compound	system	method	remark	C_Q(¹⁷O) [MHz]
amorphous InGaZnO4 (cooled at 270 K/ps)	O atom (bonded to 1 In and 2 Ga; to 1 In, 2 Ga and 1 Zn without the defect; 2.82 Å from the defect) at an O vacancy holding two H (charge 0; as two H on metals; the missing O was bonded to 1 In, 1 Ga and 2 Zn; nearest metals Ga at 1.9 Å, Zn at 2.1 Å, Zn at 3.1 Å, In at 3.3 Å and In at 3.4 Å)	HSE06 on r2SCAN geometries	such values missed their lab check; a learned potential made the glass; includes a lasting rearrangement of the glass	4.56